Calculated properties

* Th4N4I3Br (space group I4mm): DFT-r2SCAN theoretical density 7.469 g/cm3, avg. NN distance r_NN 2.728 angstrom, lattice parameter along the a axis 5.798 angstrom, c 19.11 angstrom, mean bond length between the I site and its 18 nearest neighbours 4.045 angstrom
* ZnZr3C (space group Pm-3m): DFT-r2SCAN theoretical density 6.367 g/cm3, avg. NN distance r_NN 2.440 angstrom, lattice parameter along the a axis 4.507 angstrom, mean bond length between the Zn site and its 12 nearest neighbours 3.187 angstrom
* Rb2CdI3Cl (space group Immm): DFT-r2SCAN theoretical density 4.019 g/cm3, avg. NN distance r_NN 3.085 angstrom, lattice parameter along the a axis 5.314 angstrom, unit cell dimension b 5.890 angstrom, c 18.47 angstrom, mean bond length between the Cd site and its 2 nearest neighbours 2.657 angstrom
* AuZr (space group Cmcm): DFT-r2SCAN theoretical density 11.74 g/cm3, avg. NN distance r_NN 2.832 angstrom, lattice parameter along the a axis 3.477 angstrom, unit cell dimension b 10.59 angstrom, c 4.428 angstrom, mean bond length between the Au site and its 11 nearest neighbours 3.008 angstrom
* Mo5W2Al (space group I4/mmm): DFT-r2SCAN theoretical density 11.66 g/cm3, avg. NN distance r_NN 2.699 angstrom, lattice parameter along the a axis 4.454 angstrom, c 12.56 angstrom, mean bond length between the Al site and its 8 nearest neighbours 2.745 angstrom
* InCu2Ca (space group Fm-3m): DFT-r2SCAN theoretical density 6.375 g/cm3, avg. NN distance r_NN 2.879 angstrom, lattice parameter along the a axis 6.648 angstrom, mean bond length between the Cu site and its 8 nearest neighbours 2.879 angstrom
* Ti4Fe (space group I4/m): DFT-r2SCAN theoretical density 5.359 g/cm3, avg. NN distance r_NN 2.551 angstrom, lattice parameter along the a axis 7.148 angstrom, c 3.000 angstrom, mean bond length between the Fe site and its 8 nearest neighbours 2.551 angstrom
* RbPSe3 (space group Immm): DFT-PBEsol theoretical density 3.966 g/cm3, avg. NN distance r_NN 2.468 angstrom, lattice parameter along the a axis 7.191 angstrom, unit cell dimension b 8.573 angstrom, c 9.598 angstrom, average first-shell bond length around the Se site 2.228 angstrom